When SnRuNiSc (F-43m, #216) is calculated with r2SCAN meta-GGA, the magnetization is 0.18 T and the spin polarization at the Fermi level is 62 %.
We ran r2SCAN meta-GGA on Fe2CrV5 (I4/mmm, #139) and found that its magnetization is 0.15 T and its spin polarization at the Fermi level is 0.0 %.
When MgScSb (P4/nmm, #129) is calculated with r2SCAN meta-GGA, the magnetization is 0.094 T and the spin polarization at the Fermi level is 51 %.
When Fe3VAs4 (Pm, #6) is calculated with r2SCAN meta-GGA, the magnetization is 0.30 T and the spin polarization at the Fermi level is -58 %.
When PtLiH2F8 (P-1, #2) is calculated with r2SCAN+rVV10, the magnetization is 0.089 T.
When VGaF4 (C2/c, #15) is calculated with r2SCAN+U, the magnetization is 0.28 T.
We ran r2SCAN+rVV10 on Hf2UNa2Te6 (C2/m, #12) and found that its magnetization is 0.12 T and its spin polarization at the Fermi level is 5 %.
Experiment gives Ni0.6Co0.4 (alloy, fcc, Fm-3m) a saturation magnetisation of 1.16 T. We ran r2SCAN meta-GGA on Ni3Co2 (I4/mmm, #139) and found that its magnetization is 1.29 T and its spin polarization at the Fermi level is -63 %.